According to r2SCAN shifted to the HSE06 gap+SOC, NpBiNa2O6 (P21/c) has a theoretical offset of the absorption onset above the band gap of 0.03 eV, a direct absorption onset at α = 10 μm⁻¹ of 2.86 eV, an α at 589 nm (direct transitions only) of 5.5 per μm and an ideal solar cell efficiency for a 0.5 μm thick absorber with direct absorption only of 26.5 %.

At the r2SCAN+rVV10 level, Bi2TlNaCs2 (Ibam) shows an occupied Bi 6s band center relative to the valence band maximum of -10.14 eV, a n(Bi 6p) per atom summed over filled states of 4.1 and an occupied Bi 6p band center relative to the valence band maximum of -1.25 eV.

At the r2SCAN+rVV10 level, K2NdHoTe4 (P2/m) shows an E(VB) − E(VB−1) of 0.00 eV.

At the DFT-r2SCAN level, BaPt2S3 (P41212) shows an average Ba Bader charge of 1.53 e, an average Pt Bader charge of 0.17 e and an average S Bader charge of -0.62 e.

At the DFT-r2SCAN level, CrV15 (Cmmm) shows a vanadium 3d density of states at the Fermi energy per eV per vanadium atom of 1.32 and a chromium 3d density of states at the Fermi energy per eV per chromium atom of 0.75.

At the r2SCAN+rVV10 level, C11H16ClNO2 (P-1) shows an elastic constant C45 of 0.0 GPa, an elastic constant C46 of 1.0 GPa and an elastic constant C56 of -0.7 GPa.

At the DFT-HSE06 level, ZnGeS3O12 (R3c) shows a theoretical Eg (direct) of 4.96 eV and a theoretical band gap in the presence of spin-orbit coupling of 4.94 eV.

At the r2SCAN+rVV10 level, Bi4ZrSc3 (Cmmm) shows an unscreened Drude plasma frequency ħω_p of 3.37 eV, a smallest principal Drude plasma energy ħω_p of 3.25 eV, an energy of the lowest plasmon mode of 15.60 eV, an opaque-surface solar absorptance α_sol of 54 %, a daylight transmission at 10 nm thickness of 26 % and a spectral width of the indefinite-permittivity range of 0.00 eV.

At the DFT-r2SCAN level, Sn6Rh6Ca (Immm) shows an average Ca Bader charge of 1.36 e, an average Rh Bader charge of -0.64 e and an average Sn Bader charge of 0.41 e.

At the DFT-r2SCAN level, YBiSiO5 (Pbca) shows a bulk-to-shear modulus ratio of 1.90, a speed of longitudinal sound waves of 5.66 km s⁻¹, a vt of 3.15 km s⁻¹, a Debye sound velocity vD of 3.51 km s⁻¹, a Debye temperature θD of 440 K and a κ_min of 1.2 W/m·K.

According to DFT-r2SCAN, MnCo5 (Cmmm) has a wavelength of the dip in R(λ) of 700 nm and a reflectance R(λ_dip) of 52 %.

According to r2SCAN+rVV10, YICl2 (C2/m) has a volume of 34.3 Å³ per atom.

According to DFT-r2SCAN, Sc3CoSn2 (Pnma) has a N(EF) of 0.41 per eV per atom.

At the r2SCAN+rVV10 shifted to the HSE06 gap level, HoPaS4 (P2/m) shows a 589 nm index of refraction with vibration direction approximately normal to (100) of 2.42, a refractive index along the b axis at 589 nm of 2.73 and a principal refractive index at 589 nm (axis inclined 8° to c) of 2.77.

At the DFT-r2SCAN level, Sn2NiZr3Hf3 (P-62m) shows an imaginary dielectric function ε2 (interband only) at 0.5 eV of 48, an imaginary dielectric function ε2 (interband only) at 0.75 eV of 25, an imaginary dielectric function ε2 (interband only) at 1 eV of 20, an imaginary dielectric function ε2 (interband only) at 1.25 eV of 22, an imaginary dielectric function ε2 (interband only) at 1.5 eV of 25 and an imaginary dielectric function ε2 (interband only) at 2 eV of 17.

At the r2SCAN+rVV10 level, AcSeS (P21/c) shows an average Ac Bader charge of 2.04 e, an average Se Bader charge of -0.66 e and an average S Bader charge of -1.38 e.

According to r2SCAN+rVV10, PbTlSbBr6 (P-31c) has an in-plane electron effective mass m*ab of 0.59 m₀ and a c-axis electron effective mass of 0.64 m₀.

According to DFT-r2SCAN, In3ZrY12 (P4/mmm) has an average Bader volume of Y of 24.0 Å³, an average Bader volume of Zr of 47.6 Å³ and an average Bader volume of In of 44.5 Å³.

At the r2SCAN+rVV10 level, CuYSrTe2S (Cmcm) shows a shear modulus μ of 33.6 GPa, a modulus of elasticity of 83.3 GPa, a Poisson's ratio σ of 0.24, a density of 5.59 g/cm³, a modulus of hydrostatic compression of 53.2 GPa and an AU of 0.17.

According to DFT-r2SCAN, HgBiKF6 (P-31c) has an energy above the convex hull of 91 meV per atom, a crystal binding energy relative to isolated atoms of 3.30 eV per atom, a density of 5.44 g/cm³ and a formation enthalpy with spin-orbit coupling of -2.238 eV per atom.

According to DFT-r2SCAN, Sn4Ag4Y3 (Immm) has an unscreened Drude plasma frequency ħω_p of 2.97 eV, a smallest principal Drude plasma energy ħω_p of 2.16 eV, an energy of the lowest plasmon mode of 12.50 eV, an opaque-surface solar absorptance α_sol of 49 %, a daylight transmission at 10 nm thickness of 23 % and a spectral width of the indefinite-permittivity range of 0.00 eV.

At the r2SCAN+rVV10 level, YLa2SrSe4 (P2/m) shows an intensity reflection coefficient at 450 nm of 6 %, an intensity reflection coefficient at 550 nm of 23 %, an intensity reflection coefficient at 633 nm of 29 % and an intensity reflection coefficient at 650 nm of 31 %.

According to DFT-HSE06, MnRbCl2F (P4/mmm) has a magnitude of the largest Mn magnetic moment within atomic spheres of 4.16 Bohr magnetons.

At the DFT-r2SCAN level, WRu5Si4 (P4/mmm) shows an average W Bader charge of 0.67 e, an average Ru Bader charge of -0.80 e and an average Si Bader charge of 0.84 e.